Calculations on Ru on the In site in chalcopyrite AIS (I-42d, #122) (1 in 8) with PET-OMat-S (machine-learned potential) yield a substitution energy of 2.41 eV. With hybrid DFT (HSE06), we obtain for irarsite (IrAsS) (P213, #198) an atomic volume of 16.1 Å^3/atom. With PBE0, we obtain for Pb substituting for Cd (site 2 of 2) in MgCd2Te3 (Cc) (1 in 12) a calculated largest gap near EF of 2.286 eV and a calculated HOMO-LUMO energy gap ΔEHL of 2.286 eV. With TM, we obtain for iridium diboride (IrB2) (Pmmn, #59) an E_f of -0.09 eV per atom.